Simulation summary

Au₂CoPd₃Sn₂ (Pmm2); rVV10 (remark: not the ground state; doubtful: it includes the strain energy of another functional's geometry); heat of formation -0.10 eV/atom
SnTe₄W (P3m1); PET-OMAD-S (machine-learned potential) (remark: doubtful: it includes the strain energy of another functional's geometry); heat of formation 0.11 eV/atom
inverse perovskite AlCSc₃; DFT-LDA; heat of formation -0.64 eV/atom
Ru2PdNiSi4 (Pm); MACE-MPA-0 (machine-learned potential); heat of formation -0.55 eV/atom
HfO₆TiV (P3m1); DFT-LDA; heat of formation -3.15 eV/atom
Al₆Cu₂Ni (P-3m1); DFT (PBEsol); heat of formation -0.28 eV/atom
Al₇Rh₃TiW (P312); DFT (PBEsol) (remark: doubtful: it includes the strain energy of another functional's geometry); heat of formation -0.37 eV/atom
Al₂As₃In₄P₃ (Cm); DFT-LDA; heat of formation -0.32 eV/atom
ordered ScIn₀.₅Ga₀.₅O₃ (P-6m2); r2SCAN meta-GGA; heat of formation -2.81 eV/atom
Sb2GaP3 (Imm2); RPBE+D3 (remark: doubtful: it includes the strain energy of another functional's geometry); heat of formation 0.01 eV/atom
Au₃Ni₅ (I4/mmm); DFT (PBEsol) (remark: doubtful: it includes the strain energy of another functional's geometry); heat of formation 0.15 eV/atom
NaAsF6 (R-3); DFT (PBEsol); heat of formation -2.36 eV/atom
ordered CdS₀.₇₅Se₀.₂₅ (P3m1); DFT (PBE); heat of formation -0.63 eV/atom
As₂In₃P (P3m1); MACE-MPA-0 (machine-learned potential); heat of formation -0.24 eV/atom
LiTlSnSb2 (P-4m2); PET-OMat-S (machine-learned potential); heat of formation -0.09 eV/atom
Cs4SnWCl12 (P4/mmm); AM05 (remark: doubtful: it includes the strain energy of another functional's geometry); heat of formation -1.39 eV/atom